First-principles data

SiGe (F-43m) with Mg on 6.25% of the Si sites (1.5×10²¹ cm⁻³), ordered alloy, periodic array of neutral dopants, at the undoped r2SCAN lattice by r2SCAN (remark: not checked against measurements) -> change from spin-orbit coupling in the Fermi level's depth in the band (undoped host with as many holes in rigid bands) 0.057 eV
SiGe (F-43m) with V on 1.56% of the Ge sites (3.7×10²⁰ cm⁻³), ordered alloy, periodic array of neutral dopants, at the undoped r2SCAN lattice by r2SCAN (remark: not checked against measurements) -> change from spin-orbit coupling in the Fermi level's depth in the band (undoped host with as many holes in rigid bands) 0.053 eV
GaP (F-43m) with Si on 3.12% of the Ga sites (7.7×10²⁰ cm⁻³), periodic array of neutral dopants, at the undoped r2SCAN lattice by r2SCAN (remark: not checked against measurements) -> change from spin-orbit coupling in the Fermi level's depth in the band (undoped host with as many electrons in rigid bands) 0.000 eV
ZnO (P63mc) with Bi on 2.78% of the Zn sites (1.2×10²¹ cm⁻³), periodic array of neutral dopants, at the undoped r2SCAN lattice by r2SCAN (remark: not checked against measurements) -> change from spin-orbit coupling in the Fermi level's depth in the band (undoped host with as many electrons in rigid bands) 0.001 eV
Pmc2₁ MgZnO2 with an Si-for-Mg substitution level of 3.12% (6.6×10²⁰ cm⁻³), ordered alloy, periodic array of neutral dopants, at the undoped r2SCAN lattice by r2SCAN (remark: not checked against measurements) -> change from spin-orbit coupling in the Fermi level's depth in the band (undoped host with as many electrons in rigid bands) 0.000 eV
Zn2SnO4 (P4122) with 1.56% of the O atoms replaced by Cl (7.7×10²⁰ cm⁻³), periodic array of neutral dopants, site beside 3 Zn and 1 Sn, at the undoped r2SCAN lattice by r2SCAN (remark: not checked against measurements) -> change from spin-orbit coupling in the Fermi level's depth in the band (undoped host with as many electrons in rigid bands) 0.000 eV
Ce-doped In2O3 (Ia-3, 9.5×10²⁰ cm⁻³, 3.12% of In sites substituted), periodic array of neutral dopants, site beside 6 O, at the undoped r2SCAN lattice, site symmetry 2 by r2SCAN (remark: not checked against measurements; another form is close in energy, and other methods may prefer it; dopant states pin the Fermi level, so the carrier count is an estimate) -> change from spin-orbit coupling in the Fermi level's depth in the band (undoped host with as many electrons in rigid bands) -0.001 eV